With DFT (r2SCAN), we obtain for orthorhombic Au2 Cu1 La3 in Cmmm a mean atoms-in-molecules (AIM) basin volume for La of 23.2 Å³, a mean atoms-in-molecules (AIM) basin volume for Cu of 25.1 Å³ and a mean atoms-in-molecules (AIM) basin volume for Au of 30.9 Å³. With r2SCAN+rVV10, we obtain for tetragonal Cs1 Li1 Mn1 Se2 in I-4m2 a maximum local spin magnetic moment μ_spin within a sphere of 4.20 μ_B. With DFT (r2SCAN), we obtain for tetragonal Cu3 Ga4 La2 Pt1 in P-4m2 an electronic density of states N(EF) with SO coupling of 0.59 per eV per atom. Calculations on tetragonal Au1 In1 Pt6 in P4/mmm with DFT (r2SCAN) yield a reflectance at 450 nm of 59 %, a reflectance at 550 nm of 66 %, a reflectance at 633 nm of 65 % and a reflectance at 650 nm of 65 %. With r2SCAN+rVV10 shifted to the HSE06 gap, we obtain for rhombohedral Ac3 S8 Tl3 U1 in R-3m a calculated offset of the absorption onset above the band gap of 0.36 eV, a photon energy hν at the 10 per micron onset of direct absorption of 4.86 eV, a 589 nm absorption coefficient due to k-conserving transitions of 0.00 per μm and a photovoltaic efficiency limit of a 0.5 μm film from direct optical transitions of 4.8 %. With DFT (r2SCAN), we obtain for tetragonal Ag9 Sn1 Zn2 in P4/mmm a n(Ag 4d) per atom summed over filled states of 9.9, a mean energy of the filled silver 4d states measured from the Fermi level of -5.04 eV, a n(Zn 3d) per atom summed over filled states of 10, a mean energy of the filled zinc 3d states measured from the Fermi level of -7.72 eV, a n(Sn 5s) per atom summed over filled states of 1.7 and a mean energy of the filled tin 5s states measured from the Fermi level of -7.43 eV. With hybrid DFT (HSE06), we obtain for Fr2NaUCl6 in Fm-3m a calculated minimum direct band gap of 2.87 eV. With DFT (r2SCAN), we obtain for ErMnSi in Pnma a nearest-neighbour Mn–Si distance of 2.53 Å and a nearest-neighbour Er–Si distance of 2.94 Å.